DFT results

| formula | symmetry | method | lattice constant a [angstrom] | unit cell dimension c [angstrom] | density [g/cc] | mean NN distance [angstrom] | minimum distance between any two atoms [angstrom] |
|---|---|---|---|---|---|---|---|
| rhombohedral ordered PbS₀.₈Se₀.₂ | R3̄m | PBEsol | 4.202 | 51.44 | 7.874 | 2.963 | 2.953 |